We ran DFT-PBE on rhombohedral MgZn5O6 (R3, #146) (-1% (0001) biaxial strain) and found that its a-axis lattice constant is 5.637 Å, its lattice parameter c is 16.00 Å, its ρ_calc is 5.059 g/cm^3, its average nearest-neighbor distance is 1.988 Å, its d_min(O–first shell) is 1.975 Å and its maximum first-shell O–neighbour separation r_max is 2.014 Å. We ran rev-vdW-DF2 on trigonal PbZrNAs (P3m1, #156) (2 GPa) and found that its a-axis lattice constant is 3.436 Å, its lattice parameter c is 8.496 Å, its ρ_calc is 7.404 g/cm^3, its average nearest-neighbor distance is 2.406 Å, its d_min(As–first shell) is 2.661 Å and its maximum first-shell As–neighbour separation r_max is 2.661 Å. When tetragonal Nd4Co3Ga16 (P4/mmm, #123) is calculated with DFT-PBE, the a-axis lattice constant is 6.122 Å and the lattice parameter c is 11.35 Å. We ran DFT-PBEsol on Fe2PtPdNi4 (Pmmm) (+1% biaxial strain in the (001) plane) and found that its a-axis lattice constant is 3.647 Å, its cell parameter along the b axis is 3.663 Å, its lattice parameter c is 7.167 Å, its ρ_calc is 11.24 g/cm^3, its average nearest-neighbor distance is 2.555 Å and its d_min(Fe–first shell) is 2.552 Å. We ran DFT-PBEsol on hexagonal TaNbN2 (P-6, #174) and found that its a-axis lattice constant is 5.190 Å, its lattice parameter c is 5.785 Å, its ρ_calc is 11.14 g/cm^3, its average nearest-neighbor distance is 2.073 Å, its d_min(Ta–first shell) is 2.031 Å and its maximum first-shell Ta–neighbour separation r_max is 2.150 Å. We ran DFT-PBEsol on SnZnO2 (R-3m) (at 12 GPa) and found that its a-axis lattice constant is 3.106 Å, its lattice parameter c is 16.66 Å, its ρ_calc is 7.732 g/cm^3, its average nearest-neighbor distance is 2.192 Å and its shortest distance between tin and a neighbouring atom is 2.454 Å. When SiSn (Pmma) is calculated with DFT-PBEsol, the a-axis lattice constant is 4.170 Å, the cell parameter along the b axis is 4.245 Å, the lattice parameter c is 6.017 Å, the ρ_calc is 4.577 g/cm^3, the average nearest-neighbor distance is 2.510 Å and the d_min(Si–first shell) is 2.430 Å. We ran DFT-r2SCAN on monoclinic K2Sn2Se5 (C2/c, #15) (1.5 GPa) and found that its a-axis lattice constant is 11.47 Å, its cell parameter along the b axis is 7.957 Å, its lattice parameter c is 11.98 Å, its ρ_calc is 4.540 g/cm^3, its average nearest-neighbor distance is 2.706 Å and its d_min(K–first shell) is 3.220 Å. When trigonal Te2MoO9 (P-3m1, #164) is calculated with DFT-PBE, the a-axis lattice constant is 5.391 Å, the lattice parameter c is 6.598 Å, the ρ_calc is 4.951 g/cm^3 and the average nearest-neighbor distance is 1.901 Å. When orthorhombic RuNiGeSi (Pmn21, #31) is calculated with DFT-r2SCAN, the a-axis lattice constant is 3.096 Å, the cell parameter along the b axis is 5.510 Å, the lattice parameter c is 6.290 Å, the ρ_calc is 8.063 g/cm^3, the average nearest-neighbor distance is 2.362 Å and the d_min(Ge–first shell) is 2.394 Å. We ran DFT-PBEsol on rhombohedral CdZn4Se5 (R3m, #160) (-1.5% (0001) biaxial strain) and found that its a-axis lattice constant is 3.981 Å, its lattice parameter c is 50.38 Å, its ρ_calc is 5.540 g/cm^3, its average nearest-neighbor distance is 2.448 Å, its d_min(Se–first shell) is 2.427 Å and its maximum first-shell Se–neighbour separation r_max is 2.613 Å. In the lab, Ni (cubic close-packed, Fm-3m) shows a density of 8.902 g/cm³ (298 K). We ran DFT-PBEsol on hexagonal Ni (P63/mmc, #194) (FM ordering) and found that its a-axis lattice constant is 2.447 Å, its lattice parameter c is 8.015 Å, its ρ_calc is 9.377 g/cm^3 and its average nearest-neighbor distance is 2.447 Å.